DFT results

Within DFT (PBE), Pb substituting for In in chalcopyrite CuInSe2 in I-42d (1 in 8) is found to have an energy of substitution of 0.89 eV.

Within DFT (PBEsol), Cr substituting for Mn in MnAuSb in F-43m (1 in 8) (remark: not the ground state) is found to have an energy of substitution of 0.31 eV.

Within DFT (PBE), a molybdenum-for-zirconium substitution (Mo_Zr) in AuBe5-type ZrNi5 in F-43m, cubic (1 out of 4) is found to have an energy of substitution of 1.77 eV.

Within DFT (r2SCAN), a cadmium-for-indium substitution (Cd_In) (next to 1 As and 3 P) in trigonal In2AsP in P3m1, trigonal (1 out of 18) is found to have an energy of substitution of 0.99 eV.

A fluorine-for-oxygen substitution (F_O) (next to 4 Li and 2 Ti) in tetragonal LiTiO2 in P4/mmm, tetragonal (1 out of 16) was studied in DFT (PBE), where its energy of substitution equals 0.38 eV.

Within DFT (PBEsol), a tin-for-indium substitution (Sn_In) in rhombohedral InAlN2 in R3m, rhombohedral (1 out of 7) is found to have an energy of substitution of 0.66 eV.

A selenium-for-tellurium substitution (Se_Te) in sphalerite-type CdTe (1 out of 16) was studied in optB86b-vdW (remark: doubtful: it includes the strain energy of another functional's geometry), where its energy of substitution equals -0.31 eV.

A mercury-for-silver substitution (Hg_Ag) in orthorhombic AgAlSe2 in I212121, orthorhombic (1-in-8 doping, with -1.5% equibiaxial strain parallel to (100)) was studied in DFT (PBE), where its energy of substitution equals 1.01 eV.